DFT results

At the PBEsol level, Ag5Al in No. 123 (+1.5% uniaxial strain along [100], other dimensions held) shows a density of states within about 0.2 eV of the Fermi level of 0.289 states/eV per atom, an energy relative to the unstrained cell of 1.968 meV/atom and a uniaxial stress, positive in tension of 2.263 GPa.
According to evGW0@PBEsol, ordered Zn0.25Cd0.75S in No. 121 has a computed band gap of 2.3 eV.
According to MACE-MPA-0 (machine-learned potential), Sc3Pd2Ni in No. 123 (-1% uniaxial strain along [110]) (remark: without LO-TO splitting) has a top optical phonon of 213 cm-1.
According to PBEsol, SrClBr in No. 166 (-0.5% biaxial strain in the (11-20) plane) has a static permittivity of 8.